Computed values

α-cristobalite SiO2(101) surface with 4.9 single silanol groups/nm², reaction O-SiH2(NEt2)* + N2H4 → O-SiH2(NHNH2)* + HNEt2 (co-reactant's ligand exchange; following O-H* + SiH2(NEt2)2 → O-SiH2(NEt2)* + HNEt2; the grafted Si is bonded to one O of the surface), periodic cell with a 1.63 nm² cross section by RPBE//r2SCAN+rVV10 (remark: not checked against measurements) -> initial-state adsorption energy ΔE_ads (negative if energetically favourable) -0.36 eV, energy of reaction ΔE_r (reactants and products both separated) -0.17 eV, reaction energy ΔE at the best site sampled, with reactants and products at infinite separation -0.54 eV
clean AlN(10-10) slab, reaction AsH3(g) → AsH2* + H* (dissociative adsorption; AsH2 goes to the Al atom and H to the N atom) at two top atoms that face each other across a trough (bare Al and bare N), periodic cell with a 1.23 nm² cross section by rev-vdW-DF2//r2SCAN+rVV10 (remark: not checked against measurements) -> initial-state adsorption energy ΔE_ads (negative if energetically favourable) -0.87 eV, reaction energy relative to the separated reactants -1.81 eV
β-Si3N4(0001) with 6.0 NH2 and 6.0 NH per nm², reaction N-H* + SiH3(NsBu2) → N-SiH3* + HNsBu2 (first ligand exchange; NsBu2 = di-sec-butylamido), 1.50 nm² cell by r2SCAN+rVV10 (remark: not checked against measurements) -> initial-state adsorption energy ΔE_ads (negative if energetically favourable) -0.64 eV, energy of reaction ΔE_r (reactants and products both separated) -0.42 eV, ΔE (separated reactants → adsorbed products, before desorption) -0.64 eV, desorption energy of the gas-phase product 0.22 eV
H-terminated Ge(100)-(2×1) (one H per dimer atom), etch step F2(g) → 2 F (together on a further Ge), with the surface's Ge-Ge parted (the first reaction of F2 near the Ge-Ge dimer bond of (*Ge)2(*GeH)GeF), periodic slab with a lateral area of 1.28 nm² by RPBE//r2SCAN+rVV10 (remark: not checked against measurements; a state is metallic, and so sensitive to the k-mesh; a state may be no true minimum; a structure isn't fully relaxed) -> binding energy of the reactant to the surface (negative if bound) -0.09 eV
hydroxylated α-Al2O3(1-102), with 4.1 terminal OH and 4.1 bridging OH per nm², reaction O-H* + TiCl4 → O-TiCl3* + HCl (first ligand exchange), 1.22 nm² cell by HSE06-D3(BJ)//r2SCAN+rVV10 (remark: not checked against measurements) -> initial-state adsorption energy ΔE_ads (negative if energetically favourable) -1.88 eV
clean InN(000-1)-(2×2) surface with In adatoms, reaction N2H4(g) → N2H3* + H* (dissociative adsorption; N2H3 goes to the In adatom and H to the N rest atom) at an adatom and the nearest rest atom (bare In and bare N), 1.30 nm² slab cell by RPBE//r2SCAN+rVV10 (remark: not checked against measurements) -> binding energy before reaction (negative if bound) -0.74 eV, reaction energy relative to the separated reactants -1.87 eV
(01-12) InF3 surface, ligand transfer F* + SiCl(CH3)3 → Cl* + SiF(CH3)3, which hands Cl to a top In atom (originally bonded to 6 F), lateral cell area of 1.17 nm² by rev-vdW-DF2//r2SCAN+rVV10 (remark: not checked against measurements) -> initial-state adsorption energy E_ads (negative values indicate binding) -0.37 eV, reaction energy at infinite separation of both reactants and products -0.71 eV, reaction energy before product desorption, relative to the separated reactants -1.16 eV, product desorption energy 0.45 eV
(-111) surface of monoclinic ZrO2, hydroxylated with 2.3 terminal and 2.3 bridging OH plus 2.3 H2O per nm², reaction O-H* + Si2Cl6 → O-Si(SiCl3)Cl2* + HCl (first ligand exchange; SiCl3 = trichlorosilyl), periodic cell with a 1.33 nm² cross section by HSE06-D3(BJ)//r2SCAN+rVV10 (remark: not checked against measurements) -> initial-state adsorption energy ΔE_ads (negative if energetically favourable) -0.83 eV, reaction energy ΔE at the best site sampled, with reactants and products at infinite separation -1.26 eV
diamond(100)-(2×1), with one H on each dimer atom, etch step (*C)2CH2 + H(g) → (*C)CH3 + *C• (H• breaking the C-C back bond; once the site has reacted with 1 H2), 1.01 nm² cell by rev-vdW-DF2//r2SCAN+rVV10 (remark: not checked against measurements) -> initial-state adsorption energy E_ads (negative values indicate binding) -0.10 eV, reaction energy from the separated reactants to the product -0.04 eV
H-covered Si(110) with one adatom bound to each topmost Si, etch step (*Si)(*SiH)2Si• + SF4(g) → (*Si)(*SiH)2SiF + SF3(g) (the dangling bond taking F from SF4), periodic slab with a lateral area of 1.25 nm² by rev-vdW-DF2//r2SCAN+rVV10 (remark: not checked against measurements) -> binding energy of the reactant to the surface (negative if bound) -0.45 eV, energy of the adsorbed products relative to the separated reactants -1.94 eV
MgF2(110), ligand transfer F* + Sn(acac)2 → acac* + SnF(acac), which hands acac to a top Mg atom (originally bonded to 5 F), 1.58 nm² cell by ωB97M-V//r2SCAN+rVV10 (remark: not checked against measurements) -> initial-state adsorption energy E_ads (negative values indicate binding) -1.43 eV, reaction energy at infinite separation of both reactants and products -0.59 eV, reaction energy before product desorption, relative to the separated reactants -1.02 eV, product desorption energy 0.42 eV
GaN (0001) slab carrying 0.75 Cl per top Ga, etch step *GaCl + HF(g) → *GaCl-F + H (on 1 N) (HF splitting its H-F bond), four-coordinate gallium site, initial bond distances 1.94, 1.95 and 1.97 Å to nitrogen and 2.17 Å to chlorine, 1.05 nm² cell by r2SCAN+rVV10 (remark: not checked against measurements; the polar slab has an unscreened field) -> initial-state adsorption energy E_ads (negative values indicate binding) -0.53 eV, reaction energy from the separated reactants to the product 0.37 eV
clean GaP(110) slab, reaction Bi(CH3)3(g) → Bi(CH3)2* + CH3* (dissociative adsorption; Bi(CH3)2 goes to the P atom and CH3 to the Ga atom) at two bonded surface atoms (bare Ga and bare P), periodic cell with a 1.25 nm² cross section by rev-vdW-DF2//r2SCAN+rVV10 (remark: not checked against measurements) -> initial-state adsorption energy ΔE_ads (negative if energetically favourable) -0.84 eV, reaction energy relative to the separated reactants -1.48 eV
(100) LiF surface, ligand transfer F* + Htfac → tfac* + HF (tfac = trifluoroacetylacetonate), which hands tfac to a top Li atom (originally bonded to 5 F), lateral cell area of 1.18 nm² by ωB97M-V//r2SCAN+rVV10 (remark: not checked against measurements) -> initial-state adsorption energy E_ads (negative values indicate binding) -0.72 eV, reaction energy before product desorption, relative to the separated reactants 1.15 eV
H-terminated 4H-SiC(0001) (one H per surface Si atom), etch step (*C)3Si• + CH3Cl(g) → (*C)3SiCl + CH3(g) (the dangling bond taking Cl from CH3Cl), periodic slab with a lateral area of 0.98 nm² by HSE06-D3(BJ)//r2SCAN+rVV10 (remark: not checked against measurements; on the hexagonally stacked one of this polytype's two terraces) -> binding energy of the reactant to the surface (negative if bound) -0.24 eV, energy of reaction for infinitely separated reactants and products -1.17 eV, energy of the adsorbed products relative to the separated reactants -1.28 eV, desorption energy of the gas-phase product 0.11 eV
adsorbate-free anatase TiO2(001), etch step CF4(g) → CF3 (on 1 O and 1 Ti) + F (on 1 Ti), with the surface's Ti-O parted (CF4 breaking its C-F bond), lateral cell area of 1.28 nm² by rev-vdW-DF2//r2SCAN+rVV10 (remark: not checked against measurements; the surface is metastable, as it has a lower form) -> initial-state adsorption energy E_ads (negative values indicate binding) -0.14 eV, reaction energy from the separated reactants to the product -2.36 eV
hydroxylated hexagonal La2O3(0001), with 10.0 OH per nm², etch step HF(g) → F (on 1 La) + H (on 1 OH), with the surface's La-O parted (HF splitting its H-F bond, starting over La and O), 1.20 nm² cell by HSE06-D3(BJ)//r2SCAN+rVV10 (remark: not checked against measurements; the surface has many forms, and lower ones may exist; the surface is metastable, as it has a lower form) -> binding energy of the reactant to the surface (negative if bound) -0.72 eV, reaction energy from separated reactants to product -1.11 eV
adsorbate-free β-Ga2O3(010), ligand transfer O* + BF3 → O-BF2* + F*, which hands F to a top Ga atom (originally bonded to 3 O), lateral cell area of 1.37 nm² by r2SCAN+rVV10 (remark: not checked against measurements; the surface is metastable, as it has a lower form) -> initial-state adsorption energy E_ads (negative values indicate binding) -2.54 eV, reaction energy from the separated reactants to the product -2.81 eV
m-HfO2(-111) carrying 2.3 terminal OH/nm², 2.3 bridging OH/nm² and 2.3 H2O/nm², reaction O-H* + AlMe3 → O-AlMe2* + CH4 (first ligand exchange), 1.31 nm² slab cell by ωB97M-V//r2SCAN+rVV10 (remark: not checked against measurements; other bonds change too) -> binding energy before reaction (negative if bound) -1.63 eV
H-terminated Si0.5Ge0.5(100)-(2×1) with one H per dimer atom, etch step (*Ge)(*Si)(*SiH)GeH + H2O(g) → (*Si)(*SiH)GeH(OH) + *GeH (H2O breaking the Ge-Ge back bond), Ge site, starting neighbours H 1.54 Å, Si 2.40 Å, Si 2.46 Å, Ge 2.44 Å, the 2.44 Å bond breaks, 1.22 nm² surface cell by r2SCAN+rVV10 (remark: not checked against measurements; one random arrangement of the alloy) -> binding energy of the reactant to the surface (negative if bound) -0.26 eV, reaction energy from separated reactants to product 0.83 eV
Ge(001)-(2×1)-H surface, reaction SiH3CH3(g) + H* → SiH2CH3* + H2(g) (exchange with a surface group; the two bonds swap partners) at a surface Sn atom next to Ge, 2.56 nm² slab cell by RPBE//r2SCAN+rVV10 (remark: not checked against measurements) -> binding energy before reaction (negative if bound) 0.18 eV, E_rxn (separated products vs. separated reactants) -0.12 eV, reaction energy ΔE, separated reactants → adsorbed products (before desorption) -0.14 eV, desorption energy of the gaseous product 0.02 eV
clean InAs(001)-β2(2×4), reaction SiH4(g) → SiH3* + H* (dissociative adsorption; SiH3 goes to the As atom and H to the In atom) at a threefold atom at the trench's edge and the dimer atom that it bears (bare In and bare As), 2.96 nm² cell by r2SCAN+rVV10 (remark: not checked against measurements) -> binding energy before reaction (negative if bound) -0.36 eV, reaction energy relative to the separated reactants -0.44 eV
amorphous InGaZnO4 with 6.9 OH per nm², reaction O-SiMe2(NMe2)* + H2O → O-SiMe2(OH)* + HNMe2 (co-reactant's ligand exchange; following O-H* + SiMe2(NMe2)2 → O-SiMe2(NMe2)* + HNMe2; the grafted Si is bonded to one O of the surface), 1.16 nm² cell by RPBE//r2SCAN+rVV10 (remark: not checked against measurements; one patch of a glass that a learned potential made) -> initial-state adsorption energy ΔE_ads (negative if energetically favourable) -0.23 eV, energy of reaction ΔE_r (reactants and products both separated) -0.67 eV, reaction energy ΔE at the best site sampled, with reactants and products at infinite separation -0.71 eV
uncovered (110) surface of SnO2 in the rutile structure, ligand transfer O* + NbF5 → O-NbF4* + F*, which hands F to a top Sn atom (originally bonded to 5 O), lateral cell area of 1.29 nm² by rev-vdW-DF2//r2SCAN+rVV10 (remark: not checked against measurements; sensitive to the slab's thickness) -> initial-state adsorption energy E_ads (negative values indicate binding) -1.87 eV
LaF3(0001), ligand transfer F* + GaCl3 → Cl* + GaFCl2, which hands Cl to a top La atom (originally bonded to 9 F), 1.33 nm² cell by ωB97M-V//r2SCAN+rVV10 (remark: not checked against measurements) -> initial-state adsorption energy E_ads (negative values indicate binding) -1.75 eV, reaction energy at infinite separation of both reactants and products 0.15 eV, reaction energy before product desorption, relative to the separated reactants -0.98 eV, product desorption energy 1.13 eV
fluorinated bixbyite In2O3(111), with 10.1 F per nm², etch step *InF3 + HF(g) → *InF3-F + H (on 1 O) (HF splitting its H-F bond), at a site with one In that starts bonded to O at 2.09, O at 2.17, O at 2.29, F at 2.11, F at 2.16 and F at 2.24 Å, 1.78 nm² cell by RPBE//r2SCAN+rVV10 (remark: not checked against measurements; the surface has many forms, and lower ones may exist) -> binding energy of the reactant to the surface (negative if bound) -0.38 eV